First-principles data

| crystal | system | functional | remark | result |
|---|---|---|---|---|
| amorphous indium gallium zinc oxide with an atomic ratio of In:Ga:Zn = 1:1:4 | O atom (bonded to 2 In and 2 Zn; 3.77 Å from the defect) at an O vacancy (charge +2; the missing O was bonded to 1 In and 3 Zn; nearest metals Zn at 1.8 Å, Zn at 2.0 Å, Zn at 2.2 Å, In at 2.4 Å and Ga at 3.5 Å) | DFT-r2SCAN | not checked against measurements; a learned potential made the glass; without the cell's charged background, about 0.2 eV higher per unit of positive charge; with the core hole its sign may differ | O 1s binding energy shift in the initial-state approximation, relative to the O mean in the pristine film 0.51 eV; change in the atom's initial-state O 1s binding energy on introducing the defect -0.29 eV |
| amorphous indium gallium zinc oxide with an atomic ratio of In:Ga:Zn = 2:1:2 | O atom (bonded to 2 In and 1 Ga; to 2 In, 1 Ga and 1 Zn without the defect; 2.80 Å from the defect) at an O vacancy holding one H (charge +1; as H on metal; the missing O was bonded to 1 Ga and 3 Zn; nearest metals Zn at 2.0 Å, Zn at 2.2 Å, Ga at 2.3 Å, Zn at 2.7 Å and Zn at 3.3 Å) | DFT-r2SCAN | not checked against measurements; a learned potential made the glass; without the cell's charged background, about 0.2 eV higher per unit of positive charge; with the core hole its sign may differ | O 1s binding energy shift in the initial-state approximation, relative to the O mean in the pristine film -0.67 eV; change in the atom's initial-state O 1s binding energy on introducing the defect -0.03 eV |
| amorphous indium-gallium oxide (1:2 In:Ga) | O atom (bonded to 3 In; 3.08 Å from the defect) at an O vacancy holding one H (charge +1; as H on metal; the missing O was bonded to 3 In and 1 Ga; nearest metals Ga at 1.9 Å, In at 2.1 Å, In at 2.3 Å, In at 2.7 Å and In at 3.6 Å) | DFT-r2SCAN | not checked against measurements; a learned potential made the glass; without the cell's charged background, about 0.2 eV higher per unit of positive charge; with the core hole its sign may differ | O 1s binding energy shift in the initial-state approximation, relative to the O mean in the pristine film 0.01 eV; change in the atom's initial-state O 1s binding energy on introducing the defect 0.05 eV |
| amorphous indium gallium zinc oxide with an atomic ratio of In:Ga:Zn = 3:1:1 | O atom (bonded to 2 In and 2 Zn; 3.60 Å from the defect) at interstitial H (charge -1; as a hydroxyl; nearest metals Zn at 2.4 Å, In at 2.6 Å, Ga at 2.6 Å, In at 2.7 Å and In at 2.9 Å) | DFT-r2SCAN | not checked against measurements; a learned potential made the glass; metals trap two of the electrons, and in HSE06 such forms are almost never as stable as charge +1; includes a lasting rearrangement of the glass; without the cell's charged background, about 0.2 eV higher per unit of positive charge; with the core hole its sign may differ | O 1s binding energy shift in the initial-state approximation, relative to the O mean in the pristine film -0.05 eV; change in the atom's initial-state O 1s binding energy on introducing the defect 0.34 eV |
| amorphous indium gallium zinc oxide with an atomic ratio of In:Ga:Zn = 1:4:1 | O atom (bonded to 1 In and 2 Ga; 2.74 Å from the defect) at interstitial H (charge -1; as H on metal; nearest metals Ga at 1.7 Å, Ga at 1.8 Å, Ga at 2.7 Å, Ga at 2.9 Å and Zn at 3.2 Å) | DFT-r2SCAN | not checked against measurements; a learned potential made the glass; usually not the lowest form at this charge; without the cell's charged background, about 0.2 eV higher per unit of positive charge; with the core hole its sign may differ | O 1s binding energy shift in the initial-state approximation, relative to the O mean in the pristine film -0.02 eV; change in the atom's initial-state O 1s binding energy on introducing the defect -0.23 eV |
| low-density a-InGaZnO4 model with ρ = 4.75 g·cm⁻³ | O atom (bonded to 1 In, 1 Ga and 2 Zn; 2.98 Å from the defect) at an O vacancy with one H 3.0 Å away (charge -1; as H on metal; the missing O was bonded to 2 In and 1 Zn; the metals nearest to the vacant site are In at 1.4 Å, In at 2.4 Å, Zn at 2.6 Å, Ga at 3.1 Å and In at 3.7 Å) | DFT-r2SCAN | not checked against measurements; a learned potential made the glass; metals trap two of the electrons, and in HSE06 such forms are almost never as stable as charge +1; without the cell's charged background, about 0.2 eV higher per unit of positive charge; with the core hole its sign may differ | O 1s binding energy shift in the initial-state approximation, relative to the O mean in the pristine film 0.25 eV; change in the atom's initial-state O 1s binding energy on introducing the defect -0.44 eV |
| amorphous indium gallium zinc oxide with an atomic ratio of In:Ga:Zn = 2:1:3 | O atom (of a hydroxyl; neighbours Zn at 2.00 Å (which has 4 O), Zn at 2.04 Å (4 O), In at 2.46 Å (6 O); H at 0.995 Å; 1.0 Å from the defect) at interstitial H (charge +1; as a hydroxyl; nearest metals Zn at 2.5 Å, Zn at 2.5 Å, Zn at 2.6 Å, In at 2.7 Å and In at 3.2 Å) | DFT-r2SCAN | not checked against measurements; a learned potential made the glass; includes a lasting rearrangement of the glass; without the cell's charged background, about 0.2 eV higher per unit of positive charge; with the core hole its sign may differ | O 1s binding energy shift in the initial-state approximation, relative to the O mean in the pristine film 1.13 eV; change in the atom's initial-state O 1s binding energy on introducing the defect 1.28 eV |
| amorphous indium gallium zinc oxide with an atomic ratio of In:Ga:Zn = 1:3:6 | O atom (neighbours Ga at 1.80 Å (which has 4 O), Zn at 1.94 Å (4 O), Zn at 1.99 Å (4 O)), quenched sample no. 7, free of defects | DFT-r2SCAN | not checked against measurements; a learned potential made the glass | O 1s binding energy shift in the initial-state approximation, relative to the O mean in the pristine film -0.44 eV |
| amorphous indium gallium zinc oxide with an atomic ratio of In:Ga:Zn = 1:1:2 | O atom (bonded to 3 In; 3.25 Å from the defect) at interstitial H (charge +1; as a hydroxyl; nearest metals Zn at 2.4 Å, Zn at 2.4 Å, Zn at 2.5 Å, In at 2.7 Å and Zn at 2.8 Å) | DFT-r2SCAN | not checked against measurements; a learned potential made the glass; includes a lasting rearrangement of the glass; without the cell's charged background, about 0.2 eV higher per unit of positive charge; with the core hole its sign may differ | O 1s binding energy shift in the initial-state approximation, relative to the O mean in the pristine film -0.52 eV; change in the atom's initial-state O 1s binding energy on introducing the defect 0.02 eV |
| amorphous-phase In2O3 | O atom (bonded to 4 In; 3.44 Å from the defect) at an O vacancy (charge 0; the missing O was bonded to 3 In; nearest metals In at 1.8 Å, In at 2.0 Å, In at 2.6 Å, In at 3.5 Å and In at 3.8 Å) | DFT-r2SCAN | not checked against measurements; a learned potential made the glass; the structure isn't a minimum in HSE06; with the core hole its sign may differ | O 1s binding energy shift in the initial-state approximation, relative to the O mean in the pristine film 0.10 eV; change in the atom's initial-state O 1s binding energy on introducing the defect -0.10 eV |
| amorphous indium gallium zinc oxide with an atomic ratio of In:Ga:Zn = 4:1:1 | O atom (bonded to 4 In; 2.99 Å from the defect) at interstitial H (charge +1; as a hydroxyl; nearest metals Ga at 2.6 Å, In at 2.6 Å, In at 2.8 Å, In at 3.0 Å and In at 3.3 Å) | DFT-r2SCAN | not checked against measurements; a learned potential made the glass; the structure isn't a minimum in HSE06; includes a lasting rearrangement of the glass; without the cell's charged background, about 0.2 eV higher per unit of positive charge; with the core hole its sign may differ | O 1s binding energy shift in the initial-state approximation, relative to the O mean in the pristine film -0.07 eV; change in the atom's initial-state O 1s binding energy on introducing the defect 0.20 eV |
| amorphous indium gallium zinc oxide with an atomic ratio of In:Ga:Zn = 5:1:6 | O atom (bonded to 2 In and 1 Zn; 2.73 Å from the defect) at an O vacancy with one H 2.1 Å away (charge -1; as H on metal; the missing O was bonded to 2 In and 2 Zn; the metals nearest to the vacant site are In at 1.4 Å, Zn at 2.2 Å, Zn at 2.6 Å, Zn at 2.7 Å and In at 2.7 Å) | DFT-r2SCAN | not checked against measurements; a learned potential made the glass; the structure isn't a minimum in HSE06; it may ionize in a larger cell; metals trap two of the electrons, and in HSE06 such forms are almost never as stable as charge +1; without the cell's charged background, about 0.2 eV higher per unit of positive charge; with the core hole its sign may differ | O 1s binding energy shift in the initial-state approximation, relative to the O mean in the pristine film -0.37 eV; change in the atom's initial-state O 1s binding energy on introducing the defect -0.20 eV |
| amorphous indium-gallium oxide (1:5 In:Ga) | O atom (bonded to 3 Ga; 2.87 Å from the defect) at an O vacancy (charge +2; the missing O was bonded to 3 Ga; nearest metals Ga at 2.0 Å, Ga at 2.0 Å, Ga at 2.3 Å, Ga at 2.8 Å and Ga at 3.0 Å) | DFT-r2SCAN | not checked against measurements; a learned potential made the glass; without the cell's charged background, about 0.2 eV higher per unit of positive charge; with the core hole its sign may differ | O 1s binding energy shift in the initial-state approximation, relative to the O mean in the pristine film 0.43 eV; change in the atom's initial-state O 1s binding energy on introducing the defect 0.48 eV |
| amorphous indium-gallium oxide (3:1 In:Ga) | O atom (bonded to 2 In and 1 Ga; 3.01 Å from the defect) at interstitial H (charge +1; as a hydroxyl; nearest metals Ga at 2.4 Å, In at 2.6 Å, In at 2.7 Å, In at 3.4 Å and In at 3.6 Å) | DFT-r2SCAN | not checked against measurements; a learned potential made the glass; without the cell's charged background, about 0.2 eV higher per unit of positive charge; with the core hole its sign may differ | O 1s binding energy shift in the initial-state approximation, relative to the O mean in the pristine film 0.36 eV; change in the atom's initial-state O 1s binding energy on introducing the defect 0.40 eV |
| amorphous indium-zinc oxide (1:2 In:Zn) | O atom (bonded to 1 In and 3 Zn; 3.21 Å from the defect) at an O vacancy with one H 2.9 Å away (charge -1; as H on metal; the missing O was bonded to 1 In and 3 Zn; the metals nearest to the vacant site are Zn at 1.5 Å, Zn at 1.6 Å, Zn at 1.9 Å, In at 2.7 Å and In at 2.9 Å) | DFT-r2SCAN | not checked against measurements; a learned potential made the glass; metals trap two of the electrons, and in HSE06 such forms are almost never as stable as charge +1; without the cell's charged background, about 0.2 eV higher per unit of positive charge; with the core hole its sign may differ | O 1s binding energy shift in the initial-state approximation, relative to the O mean in the pristine film -0.12 eV; change in the atom's initial-state O 1s binding energy on introducing the defect -0.07 eV |
| amorphous indium gallium zinc oxide with an atomic ratio of In:Ga:Zn = 10:1:1 | O atom (bonded to 3 In and 1 Zn; 2.90 Å from the defect) at an O vacancy (charge +2; the missing O was bonded to 2 In and 1 Ga; nearest metals Ga at 2.1 Å, In at 2.4 Å, In at 2.4 Å, Zn at 2.9 Å and In at 3.5 Å) | DFT-r2SCAN | not checked against measurements; a learned potential made the glass; without the cell's charged background, about 0.2 eV higher per unit of positive charge; with the core hole its sign may differ | O 1s binding energy shift in the initial-state approximation, relative to the O mean in the pristine film -0.17 eV; change in the atom's initial-state O 1s binding energy on introducing the defect 0.01 eV |
| amorphous indium-gallium oxide (2:1 In:Ga) | O atom (bonded to 1 In and 2 Ga; 2.75 Å from the defect) at an O vacancy holding one H (charge +1; as H on metal; the missing O was bonded to 1 In and 2 Ga; nearest metals Ga at 1.8 Å, Ga at 2.0 Å, In at 2.6 Å, In at 3.3 Å and In at 3.3 Å) | DFT-r2SCAN | not checked against measurements; a learned potential made the glass; without the cell's charged background, about 0.2 eV higher per unit of positive charge; with the core hole its sign may differ | O 1s binding energy shift in the initial-state approximation, relative to the O mean in the pristine film -0.22 eV; change in the atom's initial-state O 1s binding energy on introducing the defect 0.05 eV |
| amorphous indium-zinc oxide (5:1 In:Zn) | O atom (bonded to 2 In and 2 Zn; 3.95 Å from the defect) at interstitial H (charge +1; as a hydroxyl; nearest metals In at 2.6 Å, In at 2.6 Å, In at 2.6 Å, In at 2.8 Å and Zn at 2.8 Å) | DFT-r2SCAN | not checked against measurements; a learned potential made the glass; includes a lasting rearrangement of the glass; without the cell's charged background, about 0.2 eV higher per unit of positive charge; with the core hole its sign may differ | O 1s binding energy shift in the initial-state approximation, relative to the O mean in the pristine film 0.33 eV; change in the atom's initial-state O 1s binding energy on introducing the defect 0.05 eV |
| amorphous-phase Ga2O3 | O atom (bonded to 3 Ga; 3.06 Å from the defect) (the lower in shift of 2 such) at an O vacancy with one H 3.0 Å away (charge -1; as H on metal; the missing O was bonded to 3 Ga; the metals nearest to the vacant site are Ga at 1.5 Å, Ga at 1.8 Å, Ga at 2.3 Å, Ga at 3.2 Å and Ga at 3.5 Å) | DFT-r2SCAN | not checked against measurements; a learned potential made the glass; metals trap two of the electrons; without the cell's charged background, about 0.2 eV higher per unit of positive charge; with the core hole its sign may differ | O 1s binding energy shift in the initial-state approximation, relative to the O mean in the pristine film -0.46 eV; change in the atom's initial-state O 1s binding energy on introducing the defect 0.27 eV |
| amorphous indium gallium zinc oxide with an atomic ratio of In:Ga:Zn = 1:3:2 | interstitial H (charge +1) | DFT-r2SCAN | not checked against measurements; a learned potential made the glass; without the cell's charged background, about 0.2 eV higher per unit of positive charge; with the core hole its sign may differ; some sites include a lasting rearrangement of the glass | ΔBE(O 1s) (initial state, with defect minus without for the same atoms, mean over non-OH O at r ≤ 4 Å from the defect, 35-site average) 0.12 eV; minimum over 35 defect sites of the mean initial-state O 1s core-level binding-energy shift of non-hydroxyl O atoms within 4 Å of the defect, relative to the same atoms without the defect -0.08 eV; initial-state chemical shift of the O 1s binding energy (average for O up to 4 Å from the defect, OH groups excluded, relative to their own defect-free values, upper end of the range over 35 sites) 0.26 eV |
| amorphous indium gallium zinc oxide with an atomic ratio of In:Ga:Zn = 3:2:1 | O atom (of a hydroxyl; neighbours Ga at 1.98 Å (which has 4 O), In at 2.17 Å (6 O); H at 0.978 Å; 0.98 Å from the defect) at interstitial H (charge -1; as a hydroxyl; nearest metals Ga at 2.4 Å, In at 2.5 Å, In at 2.8 Å, In at 3.0 Å and In at 3.6 Å) | DFT-r2SCAN | not checked against measurements; a learned potential made the glass; it may ionize in a larger cell; metals trap two of the electrons, and in HSE06 such forms are almost never as stable as charge +1; without the cell's charged background, about 0.2 eV higher per unit of positive charge; with the core hole its sign may differ | O 1s binding energy shift in the initial-state approximation, relative to the O mean in the pristine film 1.39 eV; change in the atom's initial-state O 1s binding energy on introducing the defect 1.37 eV |
| amorphous indium-zinc oxide (2:1 In:Zn) | O atom (of a hydroxyl; neighbours Zn at 2.12 Å (which has 4 O), In at 2.17 Å (6 O), In at 2.30 Å (6 O); H at 0.979 Å; 0.98 Å from the defect) at interstitial H (charge -1; as a hydroxyl; nearest metals Zn at 2.5 Å, In at 2.5 Å, Zn at 2.5 Å, In at 2.9 Å and Zn at 3.1 Å) | DFT-r2SCAN | not checked against measurements; a learned potential made the glass; it may ionize in a larger cell; metals trap two of the electrons, and in HSE06 such forms are almost never as stable as charge +1; without the cell's charged background, about 0.2 eV higher per unit of positive charge; with the core hole its sign may differ | O 1s binding energy shift in the initial-state approximation, relative to the O mean in the pristine film 0.64 eV; change in the atom's initial-state O 1s binding energy on introducing the defect 1.47 eV |
| amorphous In-Ga-Zn oxide (In:Ga:Zn = 2:3:1) | O atom (bonded to 1 In, 1 Ga and 1 Zn; 3.51 Å from the defect) at an O vacancy holding one H (charge +1; as H on metal; the missing O was bonded to 1 In and 2 Ga; nearest metals Ga at 1.6 Å, In at 2.5 Å, Ga at 2.8 Å, Ga at 2.8 Å and In at 3.2 Å) | DFT-r2SCAN | not checked against measurements; a learned potential made the glass; includes a lasting rearrangement of the glass; without the cell's charged background, about 0.2 eV higher per unit of positive charge; with the core hole its sign may differ | O 1s binding energy shift in the initial-state approximation, relative to the O mean in the pristine film 0.18 eV; change in the atom's initial-state O 1s binding energy on introducing the defect 0.01 eV |
| amorphous gallium-zinc oxide (5:1 Ga:Zn) | O atom (bonded to 3 Ga; 3.04 Å from the defect) at an O vacancy with two H 2.7 and 4.2 Å away (charge +2; as one H on metal and a hydroxyl; the missing O was bonded to 3 Ga; the metals nearest to the vacant site are Ga at 2.0 Å, Ga at 2.1 Å, Ga at 2.4 Å, Ga at 2.8 Å and Ga at 3.4 Å) | DFT-r2SCAN | not checked against measurements; a learned potential made the glass; without the cell's charged background, about 0.2 eV higher per unit of positive charge; with the core hole its sign may differ | O 1s binding energy shift in the initial-state approximation, relative to the O mean in the pristine film 0.69 eV; change in the atom's initial-state O 1s binding energy on introducing the defect 0.42 eV |